First-principles data

| Formula | Symmetry | System | Method | Remark | Substitution energy [eV] |
|---|---|---|---|---|---|
| Cu3SbS4 | Pmn21 | Bi substituting for Cu (site 1 of 2), 1 in 12 | DFT (PBEsol) | - | 0.85 |
| tetragonal Zn₈Pd | I4/mmm | substitutional magnesium impurity at the zinc site (Mg_{Zn}) (next to 2 Pd and 10 Zn), 1/24 substitution | WC | doubtful: it includes the strain energy of another functional's geometry | -0.03 |
| tetragonal ZrGeO₄ | I4₁/a | substitutional palladium impurity at the germanium site (Pd_{Ge}), 1/4 substitution | DFT (r2SCAN) | - | 5.67 |
| rhombohedral AlGaCu₂Sc₄ | R3̄m | substitutional silicon impurity at the aluminum site (Si_{Al}), 1/4 substitution | DFT (r2SCAN) | - | -0.66 |
| ordered inverse spinel TiZn₂O₄ | - | substitutional arsenic impurity at the zinc site (As_{Zn}) (6-fold site), 1/8 substitution | DFT (r2SCAN) | - | 3.32 |
| rhombohedral SnPb₃Se₂Te₂ | R3m | substitutional antimony impurity at the tellurium site (Sb_{Te}) (next to 6 Pb), 1/8 substitution | hybrid DFT (HSE06) | doubtful: it includes the strain energy of another functional's geometry | 1.50 |
| hexagonal Hf₅Ge₃ | P6₃/mcm | substitutional silver impurity at the hafnium site (Ag_{Hf}) (8-fold site), 1/20 substitution | vdW-DF | doubtful: it includes the strain energy of another functional's geometry | 1.74 |
| BaNiO3 | P63mc | Cd substituting for Ni, 1 in 6 | SCAN+rVV10 | doubtful: it includes the strain energy of another functional's geometry | 4.01 |
| Hf2N2O | P21/m | As substituting for N (4-fold site), 1 in 16 | PET-OMat-S (machine-learned potential) | - | 3.34 |
| orthorhombic MgGeN₂ | Pna2₁ | substitutional beryllium impurity at the germanium site (Be_{Ge}), 1/8 substitution | MACE-MPA-0 (machine-learned potential) | - | 1.97 |
| hexagonal ZnSc₆Te₂ | P6̄2m | substitutional titanium impurity at the scandium site (Ti_{Sc}) (12-fold site), 1/18 substitution | DFT (PBEsol) | - | 0.35 |
| tetragonal CoIrMn₄Si₂ | P4̄m2 | substitutional rhodium impurity at the iridium site (Rh_{Ir}), 1/4 substitution | PET-OMat-S (machine-learned potential) | - | -0.05 |
| orthorhombic SnPb₃SSe₃ | Pmm2 | substitutional chlorine impurity at the selenium site (Cl_{Se}) (site 2 of 3), 1/12 substitution | DFT (r2SCAN) | doubtful: the cells may differ in a second way, such as a distortion that only some of them made, so their differences needn't come from the stated change | -0.37 |
| tetragonal SnCd₂SiAs₄ | I4̄ | substitutional gallium impurity at the tin site (Ga_{Sn}), 1/4 substitution | SevenNet-l3i5 (machine-learned potential) | - | -0.21 |
| CoNiSi4 | Pmmn | Ru substituting for Co, 1 in 4 | SevenNet-l3i5 (machine-learned potential) | - | 0.20 |
| trigonal Zn₂Ni₂Ca₃Sb₄ | P3̄m1 | substitutional copper impurity at the zinc site (Cu_{Zn}), 1/6 substitution | PET-MAD-S 1.6 (machine-learned potential) | - | 0.69 |
| Y3Tl | R-3m | Sn substituting for Tl, under +0.75% of biaxial strain in the (111) plane, 1 in 9 | SOGGA | - | -1.01 |
| orthorhombic SnZnMg | Cmc2₁ | substitutional indium impurity at the zinc site (In_{Zn}), 1/8 substitution | DFT (r2SCAN) | - | 0.48 |
| trigonal Ta₃BaK₂O₉ | P3̄m1 | substitutional zirconium impurity at the tantalum site (Zr_{Ta}) (site 2 of 2), 1/6 substitution | DFT (PBEsol) | - | -1.61 |
| Ir3NiSi2 | P-4m2 | As substituting for Si, 1 in 8 | DFT (r2SCAN) | - | 1.23 |
| tetragonal AlAu₃Mn₂ | P4mm | substitutional platinum impurity at the gold site (Pt_{Au}) (next to 4 Al, 1 Au and 5 Mn), 1/12 substitution | DFT (PBEsol) | - | -1.05 |
| cubic IrPbNaH₆ | F4̄3m | substitutional platinum impurity at the iridium site (Pt_{Ir}), 1/4 substitution | DFT (PBEsol) | - | 1.13 |
| monoclinic Y₆Se₂S₃ | C2/m | substitutional lanthanum impurity at the yttrium site (La_{Y}) (next to 6 S), 1/18 substitution | PET-OMat-S (machine-learned potential) | - | -0.18 |
| trigonal ZnPdLa | P31m | substitutional hafnium impurity at the lanthanum site (Hf_{La}), 1/9 substitution | BEEF-vdW | doubtful: it includes the strain energy of another functional's geometry | 1.19 |